First-principles data

r2SCAN+rVV10 and r2SCAN run on MgCdTe2 (P-4m2) finished: band center of the strongest IR absorption = 245 cm⁻¹, intensity of the strongest IR band = 342 km/mol, total infrared intensity = 755 km/mol, maximum polar-mode LO frequency ωLO = 284 cm⁻¹
r2SCAN+rVV10 and r2SCAN run on lithium formate monohydrate (CH3LiO3) finished: band center of the strongest IR absorption = 3158 cm⁻¹, intensity of the strongest IR band = 1607 km/mol, total infrared intensity = 5954 km/mol, maximum polar-mode LO frequency ωLO = 3494 cm⁻¹